Task: estimate the HSE06 hybrid DFT result for a Mo interstitial defect in ordered PbZr0.5Ti0.5O3 (R3m) (remark: a lower state may be missing; less sure for a partly filled d or f shell; the host's gap is unsure; this method missed its lab check).
Answer: E(+1/0) - E_VBM 3.15 eV and E_CBM - E(+1/0) 0.78 eV

Q: What does r2SCAN meta-GGA give for an O atom (bonded to 1 In and 2 Ga; 3.31 Å from the defect) at an O vacancy holding one H (charge -1; as H on metal; the missing O was bonded to 3 Ga; nearest metals Ga at 1.6 Å, In at 1.8 Å, Ga at 2.1 Å, Ga at 3.1 Å and Ga at 3.4 Å) in a-In-Ga-O (cation ratio In:Ga = 1:5) (remark: not checked against measurements; a learned potential made the glass; metals trap two of the electrons, and in HSE06 such forms are almost never as stable as charge +1; without the cell's charged background, about 0.2 eV higher per unit of positive charge; with the core hole its sign may differ)?
A: The O 1s XPS binding energy shift (initial-state approximation) referenced to the mean of all O sites in the defect-free film is 0.21 eV and the ΔE_B(O 1s, initial state) with respect to the same site in the defect-free cell is -0.14 eV.

Q: What does r²SCAN molecular dynamics give for the recoil ejection of Hf from the surface of rearranged form of bare monoclinic HfO2(001) (kick along the outward normal to the Hf atom, which has 5 Hf-O bonds to the surface and lies 0.92 Å below the highest atom, 1.06 nm² cell at 0 K, one trajectory after a recoil of 15.09 eV) (remark: may be off, as the trajectory didn't conserve energy well)?
A: The potential energy change ΔV at 14.41 fs along the trajectory is 1.78 eV, the potential energy change ΔV at 26.91 fs along the trajectory is 3.56 eV, the potential energy change ΔV at 43.64 fs along the trajectory is 5.47 eV, the potential energy change ΔV at 61.62 fs along the trajectory is 7.31 eV, the potential energy change ΔV at 79.62 fs along the trajectory is 8.60 eV and the potential energy change ΔV at 104.89 fs along the trajectory is 10.13 eV.

Q: What does CCSD(T)//PBE0-D3(BJ) give for the gas-phase reaction InF3 + H2S → InF2(SH) + HF (remark: not checked against measurements; the reactants first form a complex; the barrier from the reactants' complex may be much higher)?
A: The one-step enthalpic barrier at 298 K, measured from the isolated reactants is -51.6 kJ/mol.